Calculated properties

| formula | symmetry | case | functional | remark | result |
|---|---|---|---|---|---|
| elementary step N₂H₄* → NH₂NH* + H* on Ir(111) precovered with 1.9 cyclopentadienyl groups per nm² | - | cell cross-section 1.61 nm^2 | harmonic transition-state theory on optB88-vdW//rev-vdW-DF2 | the same calculation in rev-vdW-DF2 missed its lab check on clean surfaces' barriers; the layer has a lower arrangement that the search missed | 200 °C forward rate constant, log10(k/s⁻¹) 4.3; 300 °C forward rate constant, log10(k/s⁻¹) 5.6; 400 °C forward rate constant, log10(k/s⁻¹) 6.5; lg(k_rev/s⁻¹) at 300 °C, site-normalised, unit coverages 4.7 |
| gas-phase reaction TiBr₄ + CH₃CH₂OH → Ti(CH₃CH₂O)Br₃ + HBr | - | - | transition-state theory with Eckart tunneling on PW6B95-D3(BJ)//ωB97X-D3(BJ) | the same calculation in ωB97M-V missed its lab check on rates | decadic logarithm of the reaction rate constant in cm³ per molecule per second at 100 °C in the high-pressure limit -16.9; decadic logarithm of the reaction rate constant in cm³ per molecule per second at 200 °C in the high-pressure limit -16.3; decadic logarithm of the reaction rate constant in cm³ per molecule per second at 300 °C in the high-pressure limit -15.9; decadic logarithm of the reaction rate constant in cm³ per molecule per second at 400 °C in the high-pressure limit -15.6 |
| CuI adsorbate on Al/Cu-terminated θ-phase CuAl₂(101) | - | - | detailed balance with unit sticking on rev-vdW-DF2 | this method missed its lab check on binding energies | log10 of the rate constant for desorption in s⁻¹ at 200 °C -18.4; log10 of the rate constant for desorption in s⁻¹ at 300 °C -12.5; log10 of the rate constant for desorption in s⁻¹ at 400 °C -8.3 |
| gaseous Ir(SiH3)(CO)4 | - | name: tetracarbonyl(silyl)iridium | binary-encounter-Bethe (BEB) theory on G0W0 levels//ωB97X-D3(BJ) | not checked against measurements | total electron ionization cross section at 70 eV 21.8 Å²; total electron ionization cross section at 100 eV 21.7 Å²; total electron ionization cross section at 200 eV 17.9 Å²; total electron ionization cross section at 500 eV 10.9 Å²; total electron ionization cross section at 1000 eV 6.69 Å² |
| amorphous Si₃₆F₈O₆₈ representing fluorosilicate glass (SiOF) with 7 at.% F | - | reaction Si-O + HBr → Si-Br + H-O of one molecule with one Si-O bond, single site selected for low ETS, d(Si–O) = 1.62 Å, θ(Si–O–Si) = 122°, attacked Si bonded to 1 F + 3 O, leaving O to 2 Si | PBE0-D3(BJ) on r2SCAN+rVV10 geometries | the glass is a bond-switching model | theoretical E_LUMO − E_HOMO at Γ for the starting cell without the molecule 8.41 eV; theoretical Eg(Γ) of the cell in the reactant complex 7.03 eV |
| initially bare amorphous Al2O3, after adsorbing 0.9 HBr per nm² | - | reaction HBr(g) → HBr(surface, split or whole), 1.11 nm² cell | RPBE//r2SCAN+rVV10 | not checked against measurements; a rebuilt layer, which a real surface needn't reach; one patch of a glass that a learned potential made | integral reaction energy at this coverage, averaged from zero coverage -2.04 eV |
| free-standing (101) slab of polar orthorhombic (Pca21) Hf₀.₅Zr₀.₅O₂ with 8 cation layers | - | polarization along the c axis, alternating Hf/Zr layers, coverage of 1 HCl per 37 Å² on each surface | one-shot HSE06 on r2SCAN+rVV10 orbitals and geometries | not checked against measurements; includes the effect of the field from its faces' net charge; it may have no barrier to the lower form; only metastable | surface excess energy per unit area relative to the parent crystal and gaseous HCl at 0 K, averaged over both sides 0.664 J/m²; total energy referenced to the bulk monoclinic (P21/c) crystal and isolated HCl molecules at T = 0 K 256.8 meV per cation |
| Si-H cleavage, SiH₂(GeH₃)-H cluster for SiGe, acid hydrolysis with H₃O⁺, aqueous | - | direct reaction in 1 M etchant without forming an adduct, 3 extra explicit solvent waters | r2SCAN-D4/SMD//B3LYP-D4 | this method missed its lab check; probably too high, as the hydronium must stay beside the bond | maximum Gibbs energy rise from the reactants or any minimum to a later transition state at 25 °C 118.9 kJ mol⁻¹; log10 of the Eyring rate constant per bond (s⁻¹) at 25 °C and 1 M etchant -8.0 |
| InGaZnO4 | P2/m | Re on Ga's site, Ga and Zn ordered in rows, charge +2, spin 1, about Cs symmetry, nucleus: In with 6 O at 2.15 to 2.31 Å, 3.69 Å from the atom with the most spin | DD-PBE0 on HSE06 geometries | - | ¹¹⁵In nuclear quadrupole coupling constant 219 MHz; Voronoi spin population of the atom 0.005 electrons |
| W | Im-3m | ordered alloy with Y on 1 of 16 W sites, neutral W15Y cell of symmetry Pm-3m, in tension along [100], other stresses relaxed | RPBE | - | σ_true (tension, ε = 15%) 23.9 GPa; σ_true (tension, ε = 17.5%) 23.2 GPa |
| bixbyite scandium oxide | - | Sc-vacancy-assisted migration of Sc-site Al, path: the lowest for long-range travel, charge -3 | HSE06 | a rival form or path lies close; the pair may not be bound; not checked against measurements | activation volume for migration (positive when the barrier increases with pressure) 0.4 Å3; biaxial strain sensitivity of the activation energy for migration, (001) plane, tension positive, signed minimum over orientations -119 meV/%; dE_m/dε for in-plane biaxial strain, (001) plane (ε > 0 in tension, max. over orientations) 120 meV/%; (∂Em/∂ε)_min over orientations, uniaxial stress along [110], tension positive -87 meV/%; max. dE_m/dε over orientations (uniaxial stress ∥ [110], tensile ε > 0) 81 meV/% |
| amorphous indium gallium zinc oxide with an atomic ratio of In:Ga:Zn = 3:2:1 | - | In atom (bonded to 6 O at 2.07 to 2.43 Å), quenched structure 8, no defects | LAK on r2SCAN geometries | such values missed their lab check, which had only other elements; a learned potential made the glass | quadrupole coupling constant C_Q of ¹¹⁵In 188 MHz |
| Ge(001)-(2×1) with all other surface sites capped by Cl | - | reaction F* + H* → HF(g) (recombinative desorption) at the two atoms of one dimer (Ge-F and Ge-H), periodic surface cell, 2.56 nm² | HSE06-D3(BJ)//r2SCAN+rVV10 with a ωB97M-V cluster correction | not checked against measurements | overall reaction energy, products separated 1.60 eV; reaction energy with products still adsorbed 0.97 eV; energy required to desorb the gaseous product 0.63 eV |
| polar orthorhombic (Pca21) ZrO₂ with Ca on 3.12% of the cation sites and W on 3.12% of the cation sites | - | at zero stress, one Zr₃₀CaWO₆₄ SQS realization, spatially uniform switching, roles of polar and spacer layers exchanged | r2SCAN+rVV10 | not checked against measurements | ferroelectric switching barrier 33.5 meV per formula unit; ΔE(reversed − initial), same dopant site occupancy -0.1 meV per formula unit; spontaneous polarisation along c, taken as half the switched charge 52.8 μC cm⁻² |
| wurtzite zinc oxide | P6₃mc | P replacing O, net spin moment: 0 μB for charge +1, 1 μB for charge 0 | r2SCAN | one charge is never the lowest (negative U); the spin is unsure; a lower electronic state was found; one vibration describes it poorly; such barriers missed their lab check, and real ones can be far lower | classical activation energy for electron capture at charge +1, from the CC diagram 0.39 eV; classical hole capture barrier at charge 0 from the configuration coordinate diagram 0.14 eV |
| Hf₀.₂₅Zr₀.₇₅O₂:Ti (Pca2₁, Ti on 3.12% of cation sites) | - | no applied stress, random alloy modelled by one Zr₂₄Hf₇TiO₆₄ SQS, single-domain, axis convention: 1 the longest axis, 3 parallel to P on the fluorite-referenced branch | r2SCAN | not checked against measurements | C44 86 GPa; C55 78 GPa; C66 121 GPa |
| Al4Sb3As | P-43m | O on As's site, an ordered alloy, with the pure elements as reservoirs | r2SCAN+rVV10 with HSE06 band edges | not checked against measurements | formation energy ΔEf with the Fermi level at the center of the bandgap -1.05 eV; equilibrium charge state for a mid-gap Fermi level 1 e |
| amorphous In-Ga-Zn oxide (In:Ga:Zn = 2:1:3) | - | O atom (of those within 4 Å) whose 1s level changes most at interstitial H (charge -1) | HSE06 on r2SCAN geometries | such values missed their lab check; a learned potential made the glass; some sites aren't minima in HSE06; some sites include a lasting rearrangement of the glass; most sites probably have a lower form | mean absolute ¹⁷O NQCC (C_Q) for the 3 sites with a first coordination shell of 2 In and 1 Zn 4.00 MHz; magnitude of the ¹⁷O quadrupole coupling constant C_Q (e²qQ/h), mean of 3 sites bonded to 1 In, 1 Ga and 1 Zn 4.83 MHz; magnitude of the ¹⁷O quadrupole coupling constant C_Q (e²qQ/h), mean of 3 sites bonded to 1 In, 1 Ga and 2 Zn 3.41 MHz; mean absolute ¹⁷O NQCC (C_Q) for the 3 sites with a first coordination shell of 1 In and 3 Zn 1.71 MHz |
| ferroelectric orthorhombic hafnium oxide | - | In replacing Hf, charge +1, spin 1, about C1 symmetry, nucleus: Hf with 7 O at 2.04 to 2.21 Å, 2.18 Å from the atom with the most spin | PBEsol on HSE06 geometries | a lower, rearranged state exists; the electron may be partly the host's own; the isotropic part lacks core polarization | isotropic component of the ¹⁷⁷Hf hyperfine tensor -7.40 MHz; axial part (A∥ − A_iso)/2 of the ¹⁷⁷Hf hyperfine tensor -0.17 MHz |
| a-Ga-Zn-O (cation ratio Ga:Zn = 1:5) | - | Zn atom (neighbours O at 1.97 and 2.02 Å; H at 1.67 Å; nearest metal Ga at 2.70 Å; 1.67 Å from the defect) at an O vacancy with one H 2.5 Å away (charge -1; as H on metal; the missing O was bonded to 1 Ga and 3 Zn; the metals nearest to the vacant site are Ga at 1.6 Å, Zn at 1.6 Å, Zn at 1.7 Å, Zn at 2.5 Å and Ga at 3.2 Å) | r2SCAN | not checked against measurements; a learned potential made the glass; metals trap two of the electrons, and in HSE06 such forms are almost never as stable as charge +1; without the cell's charged background, about 0.2 eV higher per unit of positive charge; with the core hole its sign may differ | initial-state chemical shift of the Zn 1s binding energy from its mean in the defect-free film 1.07 eV; change in the atom's initial-state Zn 1s binding energy on introducing the defect 1.30 eV |
| a-Ga-Zn-O (cation ratio Ga:Zn = 1:2) | - | O atom (neighbours Zn at 1.91 Å (which has 4 O), Zn at 1.94 Å (4 O), Zn at 1.96 Å (4 O), Ga at 2.05 Å (4 O)), undefected host, quenched structure no. 7, broadening width 1 eV, energies corrected to reproduce the experimental peak in ZnO | LAK with a full core hole on r2SCAN geometries | not checked against measurements; a learned potential made the glass | O K-edge absorption cross section at the 1st of 2 peaks 1.12 Mb; cross section at the 2nd of 2 maxima in the O K-edge NEXAFS 0.40 Mb |
| amorphous ZrF4 | - | reaction ZrI3* + F* → Zr vacancy + ZrFI3(g) at a top Zr atom (originally bonded to 6 F), 1.39 nm² cell | HSE06-D3(BJ)//r2SCAN+rVV10 | not checked against measurements; one site of one small amorphous model | energy to desorb the etch product 1.76 eV |
| NH₄⁺-assisted cleavage by F⁻ of the Ge–Si bond in a Ge(OH)₃-SiH₃ cluster representing SiGe in water | - | microsolvated by 3 additional H2O, c(preassociated etchant) = 1 mol/L, competing associative path, not the lowest path found | LC-ωPBE-D3(BJ)/SMD//B3LYP-D4 | this method missed its lab check; ωB97M-V's barriers for Ge and SiGe are far above those from measured etch rates | maximum Gibbs energy rise from the reactants or any minimum to a later transition state at 25 °C 162.0 kJ mol⁻¹ |
| single Ag_Si substitution 5.4 Å below the Si-terminated (021) surface of C49-TiSi₂ | - | lattice constants in the order a < c < b | rev-vdW-DF2 | the real surface would probably be partly covered by its own adatoms | z(Ag) − z(top atoms of clean surface) -5.47 Å; Ag displacement from the ideal lattice site 0.19 Å; Ag–Si NN distance 2.47 Å; Ag–Ti NN distance 2.67 Å; Bader charge on Ag -0.77 e; max. host atom displacement 0.18 Å |